Task: estimate the PBE0-D3(BJ)//ωB97X-D3(BJ) result for the gas-phase dissociation MeCp → C6H6 (SMILES CC1=CC=C[C]1) + H (parent molecule: methylcyclopentadienyl radical) (remark: not checked against measurements).
Answer: bond dissociation energy at 0 K 4.74 eV